{"formula": "a single Ag adatom at a B step (with a triangular microfacet) of Zr(0001)", "xc": "transition-state theory on PBEsol", "remark": "the same calculation in r2SCAN+rVV10 missed its lab check on barriers; only a scale, as the barrier is under 3 kT", "on-terrace surface-diffusion hopping rate per path at 25 °C [s⁻¹]": 2.7e+11, "on-terrace surface-diffusion hopping rate per path at 100 °C [s⁻¹]": 3.7e+11, "on-terrace surface-diffusion hopping rate per path at 250 °C [s⁻¹]": 5.4e+11, "on-terrace surface-diffusion hopping rate per path at 400 °C [s⁻¹]": 6.5e+11}
{"formula": "pristine W(110) surface", "case": "reaction TiCl2* → TiCl* + Cl* (further dissociation; following TiCl4 → TiCl3* + Cl* and then TiCl3* → TiCl2* + Cl*; the grafted Ti is bonded to four W of the surface), 1.13 nm² cell", "xc": "r2SCAN+rVV10", "remark": "not checked against measurements", "energy change of the reaction [eV]": 0.63, "ΔEr to the product at the lowest-energy site found [eV]": 0.47}
{"formula": "SiH3Cl_ad on the mixed Co–Si termination of CoSi(100) already covered by Si adatoms at an areal density of 13.7 nm⁻²", "case": "1.17 nm² cell", "xc": "r2SCAN+rVV10//rev-vdW-DF2", "remark": "the same calculation in rev-vdW-DF2 missed its lab check on clean surfaces; it may split as it lands; the slab's lower magnetic state isn't used; it binds differently on the clean surface", "shift in adsorption energy vs. the clean surface (positive if weaker) [eV]": 1.43}
{"formula": "(001)-oriented polar orthorhombic ZrO2 (space group Pca2_1) between short-circuited nitrogen-terminated WN(0001) electrodes", "case": "8 cation planes thick, NiAs-type WN strained to fit the film, abrupt single-domain model, polarization counted from cubic fluorite", "xc": "PBEsol on r2SCAN+rVV10 geometries", "remark": "the same calculation in HSE06 missed its lab check; the electrode is strained by up to 6.8%; an electrode reconstructed", "Φn (P pointing away from the interface) [eV]": 0.91, "electron barrier height for polarization directed toward the interface [eV]": 2.89, "p-type SBH (polarization into the interface) [eV]": 0.99}
{"formula": "alpha-cristobalite SiO2 (101) surface carrying 4.9 × 10¹⁴ single silanols/cm²", "case": "band of the antisymmetric deformation of CH3 bonded to N (12 modes per cell) at the reacting site before the step O-Mo(NMe2)3* → O-MoH(NMe2)2* + MeN=CH2 (earlier: Mo(NMe2)4 binds at O-H and loses NMe2 as HNMe2), 1.6 nm² cell", "xc": "DFT-PBEsol", "remark": "not checked against measurements; rough, from few k-points", "IR intensity per cell summed over both in-plane directions [km/mol]": 72}
{"formula": "pristine β-Si3N4(0001)", "case": "Mg atom (bonded to C, and to 3 N of the surface) of adsorbed MgCp2 (with a ligand detached from its metal), coverage 0.67 per nm²", "xc": "r2SCAN on r2SCAN+rVV10 geometries", "remark": "the surface is metastable, as it has a lower form; partly dissociated, with a bond stretched by over 18%; at best metastable, as a reacted form is lower", "Bader atomic charge q(Mg) in the electronic ground state [e]": 1.69, "Q_Bader of Mg (final state, incl. core-hole charge) [e]": 1.99, "screening electrons gained by the adsorbate with the core hole (Bader count, which overstates charge transfer)": 0.36}
{"formula": "Be-doped antipolar orthorhombic Pbca ZrO2 with 3.12% Be on the cation sites and 1.56% charge-compensating O vacancies on the O sites", "case": "clamped to the polar phase's (111) plane at +2% biaxial strain, in its own lowest orientation, one quasi-random Zr31BeO63 cell", "xc": "r2SCAN+rVV10", "remark": "not checked against measurements", "energy relative to the polar orthorhombic Pca2_1 film [meV per formula unit]": 15.3}
{"formula": "cleavage of the Sb–O linkage in the Sb(OH)2-OSb(OH)2 cluster (native-oxide model for Sb-containing III-V compounds) by H3PO4 in aqueous solution", "case": "3 further explicit waters, etchant at 1 mol/L, an alternative to the lowest path found, associative path", "xc": "PBE0-D3(BJ)/SMD//B3LYP-D4", "remark": "this method missed its lab check; rough, as a constrained structure stands in for a saddle", "Gibbs free energy of activation ΔG‡ at 25 °C for the greatest climb from the reactants or any previously reached minimum [kJ mol⁻¹]": 27.8}
{"formula": "indium vacancy near the interface between Al2O3 and As-terminated In0.5Ga0.5As(001)", "case": "8.4 Å into the In0.5Ga0.5As from interface 2, the lower As-terminated (001) face of In0.5Ga0.5As against Al2O3, at a site bonded to 4 As", "xc": "HISS", "remark": "one site in one model; the defect moves or rebonds away from this site; not converged with the cell's size; the same calculation in HSE06 missed its lab check", "defect transition level (+3/+1) above EV of In0.5Ga0.5As [eV]": 0.26, "defect transition level (+1/-2) above EV of In0.5Ga0.5As [eV]": 0.56}
{"formula": "wurtzite-type ZnO with lithium substituted on 25% and gallium on 25% of the cation sites", "case": "stress-free, one quasi-random Zn24Li12Ga12O48 cell, uniform polarization reversal through the layered hexagonal structure", "xc": "DFT (LDA)", "remark": "not checked against measurements", "ferroelectric switching barrier [meV per formula unit]": 72.6, "end-point energy difference of the switching path (final minus initial) at fixed dopant arrangement [meV per formula unit]": 9.7, "spontaneous polarisation along c, taken as half the switched charge [μC/cm2]": 87.4}
{"formula": "amorphous ternary oxide containing indium and gallium in a mole ratio of 2 to 1", "case": "O atom (bonded to 2 In and 1 Ga; 2.55 Å from the defect) at an O vacancy holding one H (charge -1; as H on metal; the missing O was bonded to 1 In and 2 Ga; nearest metals Ga at 1.8 Å, Ga at 2.0 Å, In at 2.4 Å, Ga at 2.8 Å and In at 3.1 Å)", "xc": "DFT-r2SCAN", "remark": "not checked against measurements; a learned potential made the glass; it may ionize in a larger cell; metals trap two of the electrons, and in HSE06 such forms are almost never as stable as charge +1; without the cell's charged background, about 0.2 eV higher per unit of positive charge; with the core hole its sign may differ", "ΔEB(O 1s, initial state) with respect to the pristine-film O average [eV]": -0.55, "initial-state chemical shift of the O 1s XPS binding energy from the same atom's defect-free value [eV]": -0.27}
{"formula": "reaction Ni(CH2CHCH2)(Cp)* → Ni(CH2CCH2)(Cp)* + H* on Ni-terminated δ-Ni2Si(100) (axes b < a < c) precovered with 4.8 I per nm²", "case": "1.05 nm² cell", "xc": "harmonic transition-state theory on r2SCAN+rVV10//rev-vdW-DF2", "remark": "the same calculation in rev-vdW-DF2 missed its lab check on clean surfaces' barriers; the barrier may be too high, as the path starts above the reactants' lowest state; the layer rearranges into a higher form than its reference, and a lower one may exist; a lower path may have been missed; may be too fast, as any rise to the separated fragments isn't counted", "base-10 logarithm of the forward reaction rate constant in s⁻¹ at 200 °C": 2.1, "base-10 logarithm of the forward reaction rate constant in s⁻¹ at 300 °C": 4.1, "base-10 logarithm of the forward reaction rate constant in s⁻¹ at 400 °C": 5.4}